Simulation summary

N3≡Ga• dangling bond near the SiO<sub>2</sub>/Al<sub>0.25</sub>Ga<sub>0.75</sub>N polar-face interfaces, 0.6 Å into the Al0.25Ga0.75N from interface 1, the metal face, (0001), of Al0.25Ga0.75N against SiO2, total charge 0, reaction: Ga• + H2O → Ga-OH + H; r2SCAN+rVV10 (remark: one path at one site in one model; the released atom ends up bonded, not free; the products have a lower arrangement; not checked against measurements); E<sub>FS</sub> relative to neutral DB + H<sub>2</sub>O(g): -0.89 eV
dangling orbital on indium coordinated by two As and one O in the vicinity of the interface that Al<sub>2</sub>O<sub>3</sub> forms with the In-terminated (001) surface of InAs, 0.7 Å into the InAs from interface 2, the lower cation-terminated (001) face of InAs against Al2O3, total charge 0, reaction: In• + H2O → In-OH + H; LC-ωPBE (remark: one path at one site in one model; the released atom ends up bonded, not free; an end point may not be fully relaxed; the products have a lower arrangement; not checked against measurements); E<sub>FS</sub> relative to neutral DB + H<sub>2</sub>O(g): 1.66 eV